DFT results

| formula | symmetry | case | method | result | observed |
|---|---|---|---|---|---|
| Zr<sub>4</sub>Pd<sub>3</sub>Sn<sub>4</sub> | P-43m, #215 | - | DFT-r2SCAN | heat of formation -0.70 eV per atom | - |
| Co<sub>3</sub>RuP<sub>2</sub> | Pmn2<sub>1</sub>, #31 | - | r²SCAN+rVV10 | largest local moment 1.46 Bohr magnetons; magnetisation μ<sub>0M</sub> 0.49 T; magnitude of the spin polarisation of the Fermi-level density of states 49 %; E(lowest non-FM order) − E(FM) 9 meV per magnetic atom | - |
| Sc<sub>2</sub>NiGe | Pmn2<sub>1</sub>, #31 | - | DFT-PBE | mass per unit volume 5.08 g/cm³; energy above the convex hull of competing phases 48 meV atom⁻¹; crystal binding energy relative to isolated atoms 4.87 eV per atom; total density of states (TDOS) at E<sub>F</sub> 0.30 per eV per atom | - |
| KLu<sub>2</sub>AuO<sub>4</sub> | P-3m1, #164 | - | r²SCAN+rVV10 | mass per unit volume 8.88 g/cm³; energy above the convex hull of competing phases 58 meV atom⁻¹; crystal binding energy relative to isolated atoms 5.92 eV per atom | - |
| SmAgPb | P6<sub>3</sub>mc, #186 | - | DFT-r2SCAN | heat of formation -0.57 eV per atom | - |
| Cs<sub>2</sub>RbGaCl<sub>6</sub> | P-1, #2 | no spin | r²SCAN+U | heat of formation -1.92 eV per atom | - |
| Ca<sub>2</sub>BrClF<sub>2</sub> | P4mm, #99 | - | vdW-DF-cx | net spin moment 0.00 μ_B/atom | - |
| LiGdO<sub>2</sub> | R-3m, #166 | - | DFT-PBE | mean atomic volume 13.0 Å³ per atom | - |
| NaMn2FeO6 | Pmc21 | - | DFT-r2SCAN | mean atomic volume 9.3 Å³ per atom | - |
| Rb<sub>2</sub>HfS<sub>3</sub> | P6<sub>3</sub>/mcm, #193 | - | r²SCAN+rVV10 | mean atomic volume 27.7 Å³ per atom | - |
| CaMn2F6 | C2/m | - | DFT-HSE06 | calculated minimum vertical gap between the valence and conduction bands 5.83 eV | - |
| Mn<sub>2</sub>SbBr | P-3m1, #164 | - | r²SCAN+U+rVV10 | mass per unit volume 5.06 g/cm³ | - |
| KB2F7 | Pca21 | temperature: 300 | PET-MAD, anharmonic (SCPH), static frequency at 300 K, on a structure that the potential relaxed and DFT didn't | static-limit frequency of the softest q = 0 optical phonon at 300 K from SCPH with a machine-learned force field -18 cm⁻¹ | - |
| Ba<sub>2</sub>MnO<sub>2</sub>(BO<sub>3</sub>) | Ima2, #46 | - | r²SCAN+U+rVV10 | mass per unit volume 5.78 g/cm³; total density of states (TDOS) at E<sub>F</sub> 0.181 per eV per atom | - |
| Cd<sub>2</sub>Mn<sub>3</sub>O<sub>8</sub> | C2/m, #12 | - | DFT-PBEsol | heat of formation -1.58 eV per atom | - |
| Cs<sub>2</sub>Cd<sub>3</sub>Te<sub>4</sub> | P4<sub>2</sub>/nnm, #134 | - | DFT-HSE06 | calculated minimum vertical gap between the valence and conduction bands 2.06 eV | Cs2Cd3Te4 (Ibam): band gap = 2.45 eV (single crystal, direct, undoped) |